DFT results

CuZr2MoN4 (Cm), without spin polarization; r2SCAN; heat of formation: -1.1 eV atom⁻¹
Y4ZrSi (Cm); r2SCAN; heat of formation: -0.3 eV atom⁻¹
Co3Rh4Be3 (P4/mmm); PBEsol; heat of formation: -0.3 eV atom⁻¹
HfZrMoAu (P4/nmm); r2SCAN; heat of formation: -0.4 eV atom⁻¹